Calculated properties

| Formula | Space group | Case | Theory | Remark | Result |
|---|---|---|---|---|---|
| YBO2Se | Cmc21 | neutral O vacancy, site 4a at 0 0.03 0.08, O-rich | r²SCAN | - | defect formation energy 5.60 eV |
| Ga2Te3 | Cc | substitutional Sm impurity at the Ga site, site 4a at 0 0.09 0, in the growth that favours it most | r²SCAN+rVV10 with HSE06 band edges | - | formation energy (E_F = E_g/2) 1.63 eV |
| stannite Ag2CdGeSe4 | - | Ag antisite on the Cd site | r²SCAN+rVV10 with HSE06 band edges | - | acceptor ionization energy (0/-1) 0.05 eV; trap depth E_c − E_t (0/-1) 0.82 eV |
| 2H-WS2 | - | substitutional N impurity at the S site | HSE06 | shallow levels aren't counted | maximum stable charge 0 e; most negative stable charge state -1 e |
| 2H ε-GaSe | - | substitutional O impurity at the Se site, site 2i at 2/3 1/3 0.15, in the growth that favours it most | r²SCAN+rVV10 with HSE06 band edges | - | energy of formation for net charge 0 with the electron chemical potential at the VBM 0.93 eV; energy of formation for net charge -1 with the electron chemical potential at the VBM 2.95 eV; energy of formation for net charge -2 with the electron chemical potential at the VBM 4.88 eV |
| Y2CdCl8 | C2/m | - | r²SCAN+rVV10 | - | layer exfoliation energy 12.1 meV/Å²; exfoliation energy per atom 50 meV atom⁻¹; monolayer IP 7.88 eV; monolayer electron affinity 3.61 eV |
| Ti2Ta2C3 | C2/m | (100) face, terminated by Ta over Ti and, on the other side, terminated by C over Ta | r²SCAN | - | mean E_surf 3.47 J m⁻²; mean tensile surface stress τ (in-plane average) 0.1 N/m |
| Sm3MnGaS7 | P63 | (11-20) surface, ending in Sm over SmS2 | r²SCAN | 4f levels left out | calculated surface band gap 1.72 eV |